Calculated properties

## W2VSe6 (C2/m)
optB88-vdW results
net magnetic moment μ: 0.08 Bohr magnetons per atom

## As2Ge3S3Te3 (R3m)
r2SCAN+rVV10 results
E_form: -0.07 eV per atom

## Hf3Ta2N5 (C2/m), +2.4% biaxial strain in the (001) plane
r²SCAN results
maximum first-shell Ta–neighbour separation r_max: 2.352 Å
strain perpendicular to the (001) plane: -1.514 %

## BaLuTe2Br (P4/mmm)
PET-MAD-S 1.6 (machine-learned potential) results
E_form: -1.87 eV per atom

## CdGaSiN3 (Cc)
HSE06+BSE results
median energy of optical transitions: 7.535 eV

## Rb2KNF6 (Fm-3m)
PET-MAD-S 1.6 (machine-learned potential) results
bulk elastic modulus: 43 GPa

## TeO2Cl2 (Fdd2)
SevenNet-l3i5+D3(BJ) (machine-learned potential) results
V/N: 23.9 Å³ per atom

## YCdAsO (P4/nmm)
GGA-PBEsol results
electron effective mass m*: 0.14 m_0

## C8H6N2O2Te4 (P-1), +2% biaxial strain in the (010) plane, other dimensions held
r2SCAN+D3(BJ) results
average distance from each atom to its closest neighbor: 1.363 Å
shortest H–neighbor distance in the first coordination shell: 1.086 Å
maximum first-shell H–neighbour separation r_max: 1.091 Å

## MnF3 (C2/c), spins up-up-down-down
vdW-DF-cx+U results
remark: doubtful: it relaxed to a cell whose proportions differ from the given one's by over 8%
net magnetic moment μ: 0.00 Bohr magnetons per atom

## YPd4Cu2Si (R-3m), -1.5% biaxial strain in the (0001) plane
r²SCAN results
remark: doubtful
elastic strain energy: 4.574 meV atom⁻¹

## ZrAg3 (Pm-3m)
r2SCAN+rVV10 results
V/N: 18.8 Å³ per atom